amorphous 3:2:1 indium-gallium-zinc oxide, Ga atom (bonded to 5 O at 1.86 to 2.16 Å), defect-free, melt-quenched sample 8 by r²SCAN (remark: such values missed their lab check; a learned potential made the glass) -> ⁷¹Ga quadrupolar coupling constant C_Q -17.7 MHz, electric field gradient asymmetry parameter 0.42
non-crystalline Ga-Zn oxide of metal composition Ga:Zn = 5:1, Ga atom (bonded to 5 O; 3.03 Å from the defect) at interstitial H (charge -1; as H on metal; nearest metals Ga at 1.5 Å, Zn at 2.0 Å, Ga at 3.0 Å, Ga at 3.3 Å and Ga at 3.3 Å) by HSE06 on r2SCAN geometries (remark: such values missed their lab check; a learned potential made the glass; usually not the lowest form at this charge; includes a lasting rearrangement of the glass) -> ⁷¹Ga quadrupolar coupling constant C_Q 7.5 MHz
amorphous In-Ga oxide (In:Ga = 1:5), Ga atom (bonded to 5 O at 1.86 to 2.05 Å), defect-free, quenched sample 3 by HSE06 on r2SCAN geometries (remark: such values missed their lab check; a learned potential made the glass) -> ⁷¹Ga quadrupolar coupling constant C_Q -15.7 MHz
amorphous In-Ga oxide (In:Ga = 1:2), Ga atom (bonded to 5 O; 3.92 Å from the defect) at interstitial H (charge -1; as a hydroxyl; nearest metals Ga at 2.5 Å, Ga at 2.6 Å, In at 2.7 Å, In at 3.2 Å and Ga at 3.2 Å) by LAK on r2SCAN geometries (remark: such values missed their lab check; a learned potential made the glass; metals trap two of the electrons, and in HSE06 such forms are almost never as stable as charge +1) -> ⁷¹Ga quadrupolar coupling constant C_Q -17.7 MHz
amorphous 1:3:6 indium-gallium-zinc oxide, Ga atom (bonded to 4 O at 1.82 to 1.93 Å), defect-free, melt-quenched sample 7 by HSE06 on r2SCAN geometries (remark: such values missed their lab check; a learned potential made the glass) -> ⁷¹Ga quadrupolar coupling constant C_Q 21.0 MHz
amorphous 1:4:1 indium-gallium-zinc oxide, Ga atom (bonded to 4 O at 1.83 to 1.87 Å), defect-free, melt-quenched sample 4 by r²SCAN (remark: such values missed their lab check; a learned potential made the glass) -> ⁷¹Ga quadrupolar coupling constant C_Q -10.3 MHz, electric field gradient asymmetry parameter 0.44
non-crystalline Ga-Zn oxide of metal composition Ga:Zn = 2:1, Ga atom (bonded to 4 O at 1.83 to 1.91 Å), defect-free, melt-quenched sample 4 by HSE06 on r2SCAN geometries (remark: such values missed their lab check; a learned potential made the glass) -> ⁷¹Ga quadrupolar coupling constant C_Q 18.4 MHz
non-crystalline Ga-Zn oxide of metal composition Ga:Zn = 1:2, Ga atom (bonded to 4 O; 3.52 Å from the defect) at an O vacancy with one H 4.0 Å away (charge -1; as H on metal; the missing O was bonded to 1 Ga and 2 Zn; the metals nearest to the vacant site are Zn at 1.4 Å, Zn at 1.7 Å, Ga at 2.1 Å, Ga at 3.1 Å and Zn at 3.2 Å) by HSE06 on r2SCAN geometries (remark: such values missed their lab check; a learned potential made the glass; metals trap two of the electrons, and in HSE06 such forms are almost never as stable as charge +1) -> ⁷¹Ga quadrupolar coupling constant C_Q 14.8 MHz
amorphous 3:1:2 indium-gallium-zinc oxide, Ga atom (bonded to 4 O; 3.42 Å from the defect) at interstitial H (charge +1; as a hydroxyl; nearest metals Zn at 2.4 Å, Zn at 2.5 Å, Zn at 2.7 Å, Zn at 2.8 Å and Ga at 3.1 Å) by HSE06 on r2SCAN geometries (remark: such values missed their lab check; a learned potential made the glass) -> ⁷¹Ga quadrupolar coupling constant C_Q 8.5 MHz
amorphous In-Ga-Zn oxide (In:Ga:Zn = 4:1:1), Ga atom (neighbours O at 1.84, 1.85 and 1.87 Å; H at 1.59 Å; nearest metal Ga at 3.27 Å; 1.59 Å from the defect) at an O vacancy holding one H (charge +1; as H on metal; the missing O was bonded to 2 In and 1 Ga; nearest metals Ga at 1.7 Å, In at 2.4 Å, In at 2.6 Å, In at 3.3 Å and In at 3.6 Å) by r²SCAN (remark: such values missed their lab check; a learned potential made the glass; the sign means little, as η is near 1) -> ⁷¹Ga quadrupolar coupling constant C_Q 9.0 MHz, electric field gradient asymmetry parameter 0.95
amorphous Ga-Zn oxide (Ga:Zn = 1:1), Ga atom (bonded to 5 O at 1.89 to 2.10 Å), defect-free, quenched sample 4 by r²SCAN (remark: such values missed their lab check; a learned potential made the glass) -> ⁷¹Ga quadrupolar coupling constant C_Q -20.2 MHz, electric field gradient asymmetry parameter 0.83
amorphous InGaZnO₄ generated with a cooling rate of 3 K/ps, Ga atom (bonded to 4 O at 1.83 to 1.89 Å), defect-free, melt-quenched sample 6 by HSE06 on r2SCAN geometries (remark: such values missed their lab check; a learned potential made the glass) -> ⁷¹Ga quadrupolar coupling constant C_Q 13.1 MHz
amorphous Ga-Zn oxide (Ga:Zn = 1:5), Ga atom (bonded to 4 O; 3.61 Å from the defect) at an O vacancy (charge 0; the missing O was bonded to 4 Zn; nearest metals Zn at 1.5 Å, Zn at 1.7 Å, Zn at 2.4 Å, Zn at 2.9 Å and Zn at 3.0 Å) by LAK on r2SCAN geometries (remark: such values missed their lab check; a learned potential made the glass; includes a lasting rearrangement of the glass) -> ⁷¹Ga quadrupolar coupling constant C_Q 12.7 MHz
amorphous 2:3:1 indium-gallium-zinc oxide, Ga atom (bonded to 5 O at 1.85 to 2.32 Å), defect-free, melt-quenched sample 4 by r²SCAN (remark: such values missed their lab check; a learned potential made the glass) -> ⁷¹Ga quadrupolar coupling constant C_Q 21.2 MHz, electric field gradient asymmetry parameter 0.18
amorphous 2:1:3 indium-gallium-zinc oxide, Ga atom (bonded to 4 O; 3.62 Å from the defect) at interstitial H (charge +1; as a hydroxyl; nearest metals In at 2.5 Å, In at 2.7 Å, In at 2.8 Å, Zn at 2.9 Å and Zn at 3.1 Å) by r²SCAN (remark: such values missed their lab check; a learned potential made the glass) -> ⁷¹Ga quadrupolar coupling constant C_Q 12.5 MHz, electric field gradient asymmetry parameter 0.57
amorphous Ga2O3, Ga atom (bonded to 4 O; 3.41 Å from the defect) at an O vacancy (charge 0; the missing O was bonded to 3 Ga; nearest metals Ga at 1.4 Å, Ga at 1.5 Å, Ga at 2.8 Å, Ga at 3.2 Å and Ga at 3.3 Å) by LAK on r2SCAN geometries (remark: such values missed their lab check; a learned potential made the glass) -> ⁷¹Ga quadrupolar coupling constant C_Q 10.7 MHz
amorphous In-Ga oxide (In:Ga = 2:1), Ga atom (bonded to 5 O; to 4 O without the defect; 2.42 Å from the defect) at interstitial H (charge -1; as a hydroxyl; nearest metals Ga at 2.4 Å, In at 2.7 Å, In at 2.8 Å, Ga at 2.8 Å and In at 3.0 Å) by r²SCAN (remark: such values missed their lab check; a learned potential made the glass; it may ionize in a larger cell; metals trap two of the electrons, and in HSE06 such forms are almost never as stable as charge +1; the sign means little, as η is near 1) -> ⁷¹Ga quadrupolar coupling constant C_Q 19.3 MHz, electric field gradient asymmetry parameter 0.94
amorphous In-Ga oxide (In:Ga = 1:1), Ga atom (bonded to 4 O at 1.83 to 1.89 Å) (the lower in coupling of 2 such), defect-free, quenched sample 8 by HSE06 on r2SCAN geometries (remark: such values missed their lab check; a learned potential made the glass; the sign means little, as η is near 1) -> ⁷¹Ga quadrupolar coupling constant C_Q -16.7 MHz
amorphous 2:1:1 indium-gallium-zinc oxide, Ga atom (bonded to 4 O; 3.26 Å from the defect) at an O vacancy (charge 0; the missing O was bonded to 3 In and 1 Zn; nearest metals In at 1.8 Å, Zn at 2.1 Å, In at 2.3 Å, In at 2.3 Å and Ga at 3.3 Å) by LAK on r2SCAN geometries (remark: such values missed their lab check; a learned potential made the glass; the sign means little, as η is near 1) -> ⁷¹Ga quadrupolar coupling constant C_Q 15.9 MHz